Simulation summary

At the optB88-vdW on rev-vdW-DF2 geometries level, an ordered monolayer of the carboxylic acid C7HF5O2 (R-COOH → RCOO* + H*, R = pentafluorophenyl, H* on a surface anion) on bare GaN(10-10) (3.04 molecules per nm², 1 per cell) (remark: not checked against measurements) shows a monolayer formation energy per molecule from the uncoated substrate and the vapor (negative values favorable) of -4.09 eV.
According to BEEF-vdW on rev-vdW-DF2 geometries, an ordered monolayer of the carboxylic acid C7H5F9O2 (R-COOH → RCOO* + ½ H2, R = 1H,1H,2H,2H-perfluorohexyl) on clean Al(111) (grafting density 3.63 molecules/nm², 1 per simulation cell) (remark: not checked against measurements; a thicker slab binds a little more weakly) has a monolayer formation energy per molecule from the uncoated substrate and the vapor (negative values favorable) of -2.19 eV.
According to rev-vdW-DF2, an ordered monolayer of the carboxylic acid C12H25NO2 (R-COOH → RCOO* + ½ H2, R = 11-aminoundecyl) on clean Pt(111) (grafting density 4.28 molecules/nm², 2 per simulation cell) (remark: not checked against measurements) has a monolayer formation energy per molecule from the uncoated substrate and the vapor (negative values favorable) of -1.19 eV, a reaction energy per unit area relative to the uncoated surface and gas-phase molecules (negative = favorable) of -5.1 eV/nm² and a work function of the unfunctionalized surface of 5.98 eV.
At the r2SCAN+rVV10 on rev-vdW-DF2 geometries level, an ordered monolayer of the phosphonic acid C11H26NO3P (R-PO(OH)2 → RPO3H* + H*, R = 11-aminoundecyl, H* on a surface anion) on clean AlN(10-10) (grafting density 4.32 molecules/nm², 2 per simulation cell) (remark: not checked against measurements; protons moved, so the layer isn't quite the equation's product; the molecules pull a cation off the surface, and may etch it) shows a monolayer formation energy per molecule from the uncoated substrate and the vapor (negative values favorable) of -6.93 eV.
At the r2SCAN+rVV10 on rev-vdW-DF2 geometries level, an ordered monolayer of the sulfonic acid C18H38O3S (R-SO3H → RSO3* + ½ H2, R = octadecyl) on clean Ag(111) (grafting density 4.63 molecules/nm², 1 per simulation cell) (remark: not checked against measurements) shows a monolayer formation energy per molecule from the uncoated substrate and the vapor (negative values favorable) of -2.61 eV and a work function of the unfunctionalized surface of 4.53 eV.
According to r2SCAN+rVV10 on rev-vdW-DF2 geometries, an ordered monolayer of the thiol C8H18S (R-SH → RS* + ½ H2, R = octyl) on clean Ni(111) (grafting density 3.85 molecules/nm², 1 per simulation cell) (remark: not checked against measurements) has a monolayer formation energy per molecule from the uncoated substrate and the vapor (negative values favorable) of -2.44 eV and a work function of the unfunctionalized surface of 5.03 eV.
According to BEEF-vdW on rev-vdW-DF2 geometries, an ordered monolayer of the alkyne C8H6 (R-C≡CH → RCC* + ½ H2, R = phenyl) on clean TiN(100) (grafting density 4.48 molecules/nm², 2 per simulation cell) (remark: not checked against measurements) has a monolayer formation energy per molecule from the uncoated substrate and the vapor (negative values favorable) of -0.51 eV and a work function of the unfunctionalized surface of 3.14 eV.
At the rev-vdW-DF2 level, an ordered monolayer of the carboxylic acid C13H23F3O2 (R-COOH → RCOO* + H*, R = 12,12,12-trifluorododecyl, H* on a surface anion) on bare rutile SnO2(110) (2.33 molecules per nm², 1 per cell) (remark: not checked against measurements; sensitive to the slab's thickness) shows a monolayer formation energy per molecule from the uncoated substrate and the vapor (negative values favorable) of -3.43 eV and a reaction energy per unit area relative to the uncoated surface and gas-phase molecules (negative = favorable) of -8.0 eV/nm².
According to rev-vdW-DF2, an ordered monolayer of the thiol C2H6S (R-SH → RS* + H*, R = ethyl, H* on a surface anion) on bare rutile TiO2(110) (2.61 molecules per nm², 1 per cell) (remark: not checked against measurements; sensitive to the slab's thickness; protons moved, so the layer isn't quite the equation's product) has a monolayer formation energy per molecule from the uncoated substrate and the vapor (negative values favorable) of -1.05 eV and a reaction energy per unit area relative to the uncoated surface and gas-phase molecules (negative = favorable) of -2.7 eV/nm².
According to rev-vdW-DF2, an ordered monolayer of the amine C10H6F17N (R-NH2 → RNH2*, R = 1H,1H,2H,2H-perfluorodecyl) on clean Cu(100) (grafting density 3.16 molecules/nm², 1 per simulation cell) (remark: not checked against measurements) has a monolayer formation energy per molecule from the uncoated substrate and the vapor (negative values favorable) of -1.43 eV, a reaction energy per unit area relative to the uncoated surface and gas-phase molecules (negative = favorable) of -4.5 eV/nm² and a work function of the unfunctionalized surface of 4.81 eV.
According to optB88-vdW on rev-vdW-DF2 geometries, an ordered monolayer of the phosphonic acid C12H24F3O3P (R-PO(OH)2 → RPO3H* + ½ H2, R = 12,12,12-trifluorododecyl) on bare Ir(111) (3.14 molecules per nm², 1 per cell) (remark: not checked against measurements; a thicker slab probably binds a little more strongly) has a monolayer formation energy per molecule from the uncoated substrate and the vapor (negative values favorable) of -2.73 eV.
At the r2SCAN+rVV10 on rev-vdW-DF2 geometries level, an ordered monolayer of the phosphonic acid C10H6F17O3P (R-PO(OH)2 → RPO3H* + H*, R = 1H,1H,2H,2H-perfluorodecyl, H* on a surface anion) on adsorbate-free monoclinic ZrO2(001) surface (grafting density 2.48 molecules/nm², 2 per simulation cell) (remark: not checked against measurements; the surface may rebuild to a lower form; protons moved, so the layer isn't quite the equation's product; includes a rearrangement of the surface) shows a monolayer formation energy per molecule from the uncoated substrate and the vapor (negative values favorable) of -4.89 eV.
At the rev-vdW-DF2 level, an ordered monolayer of the carboxylic acid C3H6O2 (R-COOH → RCOO* + ½ H2, R = ethyl) on clean RuAl(110) (grafting density 3.99 molecules/nm², 1 per simulation cell) (remark: not checked against measurements; r2SCAN+rVV10's magnetism here may be an artefact) shows a monolayer formation energy per molecule from the uncoated substrate and the vapor (negative values favorable) of -1.43 eV, a reaction energy per unit area relative to the uncoated surface and gas-phase molecules (negative = favorable) of -5.7 eV/nm² and a work function of the unfunctionalized surface of 4.95 eV.
According to optB88-vdW on rev-vdW-DF2 geometries, an ordered monolayer of the alcohol C18H38O (R-OH → RO* + H*, R = octadecyl, H* on a surface anion) on bare tetragonal SrTiO3(001), TiO2-ended (grafting density 4.95 molecules/nm², 3 per simulation cell) (remark: not checked against measurements; protons moved, so the layer isn't quite the equation's product) has a monolayer formation energy per molecule from the uncoated substrate and the vapor (negative values favorable) of -3.49 eV.
At the rev-vdW-DF2 level, an ordered monolayer of the alcohol C4H10O (R-OH → RO* + H*, R = butyl, H* on a surface anion) on clean β-Ga2O3(010) (grafting density 4.37 molecules/nm², 3 per simulation cell) (remark: not checked against measurements; the uncoated surface has a lower, rebuilt form; includes a rearrangement of the surface) shows a monolayer formation energy per molecule from the uncoated substrate and the vapor (negative values favorable) of -2.05 eV and a reaction energy per unit area relative to the uncoated surface and gas-phase molecules (negative = favorable) of -8.9 eV/nm².
According to optB88-vdW on rev-vdW-DF2 geometries, an ordered monolayer of the thiol C11H25NS (R-SH → RS* + ½ H2, R = 11-aminoundecyl) on bare NiAl(110) (4.33 molecules per nm², 1 per cell) (remark: not checked against measurements) has a monolayer formation energy per molecule from the uncoated substrate and the vapor (negative values favorable) of -2.41 eV.
According to rev-vdW-DF2, an ordered monolayer of the phosphonic acid C6H7O3P (R-PO(OH)2 → RPO3* + H2, R = phenyl) on clean Au(111) (grafting density 4.58 molecules/nm², 2 per simulation cell) (remark: not checked against measurements; without the herringbone reconstruction) has a monolayer formation energy per molecule from the uncoated substrate and the vapor (negative values favorable) of 0.86 eV, a reaction energy per unit area relative to the uncoated surface and gas-phase molecules (negative = favorable) of 3.9 eV/nm² and a work function of the unfunctionalized surface of 5.48 eV.
At the BEEF-vdW on rev-vdW-DF2 geometries level, an ordered monolayer of the alkene C9H10 (Ge-H* + R-CH=CH2 → Ge-CH2CH2R*, R = benzyl) on H-terminated Ge(100)-(2×1) (one H per dimer atom) (grafting density 3.13 molecules/nm², 2 per simulation cell) (remark: not checked against measurements) shows a monolayer formation energy per molecule from the uncoated substrate and the vapor (negative values favorable) of -1.37 eV.
At the r2SCAN+rVV10 on rev-vdW-DF2 geometries level, an ordered monolayer of the alcohol C10H5F17O (R-OH → RO* + H*, R = 1H,1H,2H,2H-perfluorodecyl, H* on a surface anion) on adsorbate-free monoclinic HfO2(001) surface (grafting density 2.53 molecules/nm², 2 per simulation cell) (remark: not checked against measurements; the surface may rebuild to a lower form) shows a monolayer formation energy per molecule from the uncoated substrate and the vapor (negative values favorable) of -3.35 eV.
At the BEEF-vdW on rev-vdW-DF2 geometries level, an ordered monolayer of the amine C12H27N (R-NH2 → RNH2*, R = dodecyl) on clean ZrN(100) (grafting density 4.77 molecules/nm², 1 per simulation cell) (remark: not checked against measurements) shows a monolayer formation energy per molecule from the uncoated substrate and the vapor (negative values favorable) of -1.48 eV and a work function of the unfunctionalized surface of 2.72 eV.
According to optB88-vdW on rev-vdW-DF2 geometries, an ordered monolayer of the carboxylic acid C9H18O2 (R-COOH → RCOO* + ½ H2, R = octyl) on clean Re(0001) (grafting density 5.08 molecules/nm², 1 per simulation cell) (remark: not checked against measurements) has a monolayer formation energy per molecule from the uncoated substrate and the vapor (negative values favorable) of -2.40 eV.
At the r2SCAN+rVV10 on rev-vdW-DF2 geometries level, an ordered monolayer of the carboxylic acid C12H22O2 (R-COOH → RCOO* + H*, R = undec-10-enyl, H* on a surface anion) on adsorbate-free monoclinic WO3(001) surface (grafting density 1.84 molecules/nm², 1 per simulation cell) (remark: not checked against measurements; protons moved, so the layer isn't quite the equation's product) shows a monolayer formation energy per molecule from the uncoated substrate and the vapor (negative values favorable) of -2.10 eV.
According to BEEF-vdW on rev-vdW-DF2 geometries, an ordered monolayer of the amine C6H7N (R-NH2 → RNH2*, R = phenyl) on unpassivated θ-TaN(0001), Ta-terminated (grafting density 4.48 molecules/nm², 2 per simulation cell) (remark: not checked against measurements; the uncoated surface has a lower, rebuilt form; a ring has leant over, and binds through its carbons) has a monolayer formation energy per molecule from the uncoated substrate and the vapor (negative values favorable) of -1.42 eV.
According to rev-vdW-DF2, an ordered monolayer of the carboxylic acid C7HF5O2 (R-COOH → RCOO* + ½ H2, R = pentafluorophenyl) on bare Ru(0001) (3.17 molecules per nm², 2 per cell) (remark: not checked against measurements) has a monolayer formation energy per molecule from the uncoated substrate and the vapor (negative values favorable) of -1.80 eV, a reaction energy per unit area relative to the uncoated surface and gas-phase molecules (negative = favorable) of -5.7 eV/nm² and a work function of the unfunctionalized surface of 5.36 eV.
According to rev-vdW-DF2, an ordered monolayer of the amine C18H39N (R-NH2 → RNH2*, R = octadecyl) on clean wurtzite ZnO(10-10) slab (grafting density 2.98 molecules/nm², 1 per simulation cell) (remark: not checked against measurements) has a monolayer formation energy per molecule from the uncoated substrate and the vapor (negative values favorable) of -2.90 eV and a reaction energy per unit area relative to the uncoated surface and gas-phase molecules (negative = favorable) of -8.6 eV/nm².
According to rev-vdW-DF2, an ordered monolayer of the phosphonic acid C2H7O3P (R-PO(OH)2 → RPO3H* + ½ H2, R = ethyl) on bare Rh(111) (4.6 molecules per nm², 2 per cell) (remark: not checked against measurements) has a monolayer formation energy per molecule from the uncoated substrate and the vapor (negative values favorable) of -1.55 eV, a reaction energy per unit area relative to the uncoated surface and gas-phase molecules (negative = favorable) of -7.1 eV/nm² and a work function of the unfunctionalized surface of 5.46 eV.
At the r2SCAN+rVV10 on rev-vdW-DF2 geometries level, an ordered monolayer of the thiol C4H10S (R-SH → RS* + ½ H2, R = butyl) on bare CoSi2(111), ending in a Si-Co-Si trilayer (grafting density 5.47 molecules/nm², 2 per simulation cell) (remark: not checked against measurements) shows a monolayer formation energy per molecule from the uncoated substrate and the vapor (negative values favorable) of -1.37 eV and a work function of the unfunctionalized surface of 5.34 eV.
At the r2SCAN+rVV10 on rev-vdW-DF2 geometries level, an ordered monolayer of the alcohol C4H10O (R-OH → RO* + ½ H2, R = butyl) on clean Mo(110) (grafting density 3.58 molecules/nm², 1 per simulation cell) (remark: not checked against measurements) shows a monolayer formation energy per molecule from the uncoated substrate and the vapor (negative values favorable) of -2.11 eV and a work function of the unfunctionalized surface of 4.76 eV.
At the rev-vdW-DF2 level, an ordered monolayer of the amine C10H6F17N (R-NH2 → RNH2*, R = 1H,1H,2H,2H-perfluorodecyl) on bare α-Al2O3(1-102) (3.08 molecules per nm², 3 per cell) (remark: not checked against measurements) shows a monolayer formation energy per molecule from the uncoated substrate and the vapor (negative values favorable) of -2.42 eV and a reaction energy per unit area relative to the uncoated surface and gas-phase molecules (negative = favorable) of -7.5 eV/nm².
According to optB88-vdW on rev-vdW-DF2 geometries, an ordered monolayer of the carboxylic acid C8H8O2 (R-COOH → RCOO* + ½ H2, R = benzyl) on clean Ta(110) (grafting density 3.72 molecules/nm², 2 per simulation cell) (remark: not checked against measurements; a carboxylate has bent over, and binds through its carbon too) has a monolayer formation energy per molecule from the uncoated substrate and the vapor (negative values favorable) of -4.03 eV.
According to optB88-vdW on rev-vdW-DF2 geometries, an ordered monolayer of the sulfonic acid C18H38O3S (R-SO3H → RSO3* + ½ H2, R = octadecyl) on bare W(110) (3.54 molecules per nm², 1 per cell) (remark: not checked against measurements) has a monolayer formation energy per molecule from the uncoated substrate and the vapor (negative values favorable) of -4.52 eV.
At the BEEF-vdW on rev-vdW-DF2 geometries level, an ordered monolayer of the silanetriol C7H10O3Si (O-H* + R-Si(OH)3 → O-Si(OH)2R* + H2O, R = benzyl) on 4H-polytype SiC(0001) with every topmost Si atom bearing one OH (grafting density 4.07 molecules/nm², 2 per simulation cell) (remark: not checked against measurements; on the hexagonally stacked one of this polytype's two terraces; the silanes aren't cross-linked) shows a monolayer formation energy per molecule from the uncoated substrate and the vapor (negative values favorable) of -0.16 eV.